When polar orthorhombic (space group No. 29) HfO₂ with Sn on 3.12% of cation sites and uncompensated V_O on 1.56% of the O sublattice (fully relaxed, single Hf₃₁SnO₆₃ SQS) is calculated with r²SCAN+rVV10 (remark: not checked against measurements), the Hill bulk modulus is 214 GPa and the Hill shear modulus is 114 GPa.

We ran r²SCAN+rVV10 on polar Pca2₁ HfO₂ with cation-site fractions of 6.25% Ca and 6.25% Mo (fully relaxed, single Hf₂₈Ca₂Mo₂O₆₄ SQS) (remark: not checked against measurements) and found that its Hill bulk modulus is 202 GPa and its Hill shear modulus is 108 GPa.

When polar Pca2₁ Hf₀.₅Zr₀.₅O₂ containing Er on 6.25% of cation sites together with compensating O-site vacancies on 1.56% of O sites (fully relaxed, single Hf₁₅Zr₁₅Er₂O₆₃ SQS) is calculated with r²SCAN (remark: not checked against measurements), the Hill bulk modulus is 208 GPa and the Hill shear modulus is 103 GPa.

We ran r²SCAN+rVV10 on Fe-doped monoclinic HfO₂ (P21/c) with Fe on 18.8% of cation sites and charge-compensating vacancies on 4.69% of O sites (fully relaxed, single Hf₂₆Fe₆O₆₁ SQS) (remark: not checked against measurements; an electronic state is unsure) and found that its Hill bulk modulus is 188 GPa and its Hill shear modulus is 86 GPa.

We ran r²SCAN on polar orthorhombic (Pca21) Hf₀.₅Zr₀.₅O₂ with Ge on 6.25% of the cation sites (fully relaxed, single Hf₁₅Zr₁₅Ge₂O₆₄ SQS) (remark: not checked against measurements; uncertain, as one strain is very soft) and found that its Hill bulk modulus is 183 GPa and its Hill shear modulus is 92 GPa.

We ran r²SCAN+rVV10 on tetragonal (P42/nmc) ZrO2 with Ta on 12.5% of the cation sites and N on 6.25% of the anion sites (stress-free, one quasi-random Zr28Ta4O60N4 cell) (remark: not checked against measurements) and found that its Hill bulk modulus is 174 GPa and its Hill shear modulus is 61 GPa.

When polar Pca2₁ HfO₂ with cation-site fractions of 6.25% Al and 6.25% Ta (fully relaxed, single Hf₂₈Al₂Ta₂O₆₄ SQS) is calculated with DFT-LDA (remark: not checked against measurements), the Hill bulk modulus is 224 GPa and the Hill shear modulus is 113 GPa.

We ran r²SCAN+rVV10 on polar orthorhombic (Pca21) Hf₀.₅Zr₀.₅O₂ with Te on 6.25% of the cation sites (fully relaxed, single Hf₁₅Zr₁₅Te₂O₆₄ SQS) (remark: not checked against measurements) and found that its Hill bulk modulus is 211 GPa and its Hill shear modulus is 110 GPa.

We ran r²SCAN+rVV10 on tetragonal (P42/nmc) ZrO2 with Al on 6.25% of the cation sites and V on 6.25% of the cation sites (stress-free, one quasi-random Zr28Al2V2O64 cell) (remark: not checked against measurements; the tetragonal cell is distorted, and is tetragonal only on average) and found that its Hill bulk modulus is 198 GPa and its Hill shear modulus is 65 GPa.

When vacancy-compensated 12.5 cation% La-doped ZrO₂ in the polar Pca21 structure (3.12% of O sites vacant, dopants grouped on neighbouring cation sites) (Zr₂₈La₄O₆₂ supercell, zero stress) is calculated with GGA-PBEsol (remark: not checked against measurements; the polar phase is strongly distorted; uncertain, as one strain is very soft), the Hill bulk modulus is 185 GPa and the Hill shear modulus is 75 GPa.

We ran GGA-PBEsol on polar Pca2₁ Hf₀.₇₅Zr₀.₂₅O₂ containing Sr on 6.25% of cation sites together with compensating O-site vacancies on 3.12% of O sites (fully relaxed, single Hf₂₃Zr₇Sr₂O₆₂ SQS) (remark: not checked against measurements) and found that its Hill bulk modulus is 195 GPa and its Hill shear modulus is 95 GPa.

We ran r²SCAN+rVV10 on P42/nmc-phase Hf₀.₅Zr₀.₅O₂ with 6.25% Y and 6.25% Gd cation substitution, compensated by vacancies on 3.12% of the O sites (fully relaxed, single Hf₁₄Zr₁₄Y₂Gd₂O₆₂ SQS) (remark: not checked against measurements; the tetragonal cell is distorted, and is tetragonal only on average; nearer to cubic than to tetragonal) and found that its Hill bulk modulus is 217 GPa and its Hill shear modulus is 84 GPa.

We ran GGA-PBEsol on polar orthorhombic (space group No. 29) Hf₀.₅Zr₀.₅O₂ with Si on 6.25% of cation sites and uncompensated V_O on 3.12% of the O sublattice (fully relaxed, single Hf₁₅Zr₁₅Si₂O₆₂ SQS) (remark: not checked against measurements; the polar phase is strongly distorted; uncertain, as one strain is very soft) and found that its Hill bulk modulus is 188 GPa and its Hill shear modulus is 76 GPa.

When Si-doped o-HfO₂ (Pca2₁) at 12.5% of the cation sites, with the dopants layered in successive adjacent cation planes perpendicular to a (Hf₂₈Si₄O₆₄ supercell, zero stress) is calculated with r²SCAN (remark: not checked against measurements), the Hill bulk modulus is 209 GPa and the Hill shear modulus is 102 GPa.

We ran r²SCAN+rVV10 on m-Hf₀.₅Zr₀.₅O₂ (space group P21/c) with substitutional Gd at 6.25% and Ga at 6.25% of cation sites plus charge-compensating vacancies at 3.12% of O sites (fully relaxed, single Hf₁₄Zr₁₄Gd₂Ga₂O₆₂ SQS) (remark: not checked against measurements) and found that its Hill bulk modulus is 169 GPa and its Hill shear modulus is 79 GPa.

When polar Pca2₁ ZrO₂ containing Fe on 6.25% of cation sites together with compensating O-site vacancies on 1.56% of O sites (fully relaxed, single Zr₃₀Fe₂O₆₃ SQS) is calculated with GGA-PBEsol (remark: not checked against measurements), the Hill bulk modulus is 200 GPa and the Hill shear modulus is 91 GPa.